We ran PET-OMAD-S (machine-learned potential) on B2 RuAl in Pm-3m (at 12 GPa) and found that its bulk modulus B is 258 GPa. Experiment gives RuAl (Pm-3m) at ambient pressure a bulk modulus of 208 GPa.
When MgScB4 in Pmmm, orthorhombic is calculated with PET-OMAD-S (machine-learned potential), the bulk modulus B is 164 GPa.